Calculated properties

Calculations on interstitial hydrogen close to the interface of nitridated SiO2 on the polar faces of 4H-SiC (1.5 Å into the amorphous SiO2 from interface 1, the Si face, (0001), of 4H-SiC against nitrided SiO2, bonded to 1 C at charge +2, bonded to 1 C at charge -1) with TASK (remark: one site in one model; shallow levels aren't counted; includes a wider rearrangement of the stack) yield a stable charge state at the VBM of 4H-SiC of 1 e and a q at E_F = E_CBM (4H-SiC) of -1 e.